First-principles data

When Sr₃Al₂O₆ in #15 is calculated with HSE06, the calculated band gap is 4.56 eV. Experiment gives Sr3Al2O6 (Pa-3) a band gap of 6.3 eV. When Ni₅SiO₄(BO₃)₂ in #62 (double counting: following, bands: r2scan, kelvin: 600) is calculated with r2SCAN+DMFT at 600 K, paramagnetic, the E_g (DMFT, paramagnetic) is 5.6 eV, the largest screened local moment along one axis from paramagnetic DMFT is 1.89 μB and the maximum DMFT instantaneous local moment √⟨m_z²⟩ is 1.92 μB. We ran r2SCAN on the (0001) surface of Cs2Al2Sb2O7 in P-3m1 and found that its ionisation energy is 4.02 eV. We ran the relaxation of a second structure type (r2SCAN) on galena (PbS) in #225 and found that its calculated Kohn–Sham gap change on transformation to the zincblende phase is 0.26 eV and its volume change on transformation to the zinc-blende structure is 34.9 %. When TcNi in P4/mmm is calculated with r2SCAN, the magnetization μ_0M (r2SCAN) is 0.27 T. When rock-salt SnSe in Fm-3m is calculated with r2SCAN, the E_form is -0.41 eV atom⁻¹. Experimentally, SnSe (Pnma) has a formation enthalpy of -88.7 kJ/mol (298.15 K). When BaSrMgTeO₆ in #216 is calculated with HSE06, the calculated direct band gap is 4.18 eV. When Ba₂SrSeO₆ in #225 is calculated with derived from diffusion Monte Carlo on cohesion (with LDA's fixed nodes) and from the RPA on formation and cohesion (on r2SCAN's orbitals), the RPA underbinding in the cohesive energy is 0.05 eV atom⁻¹.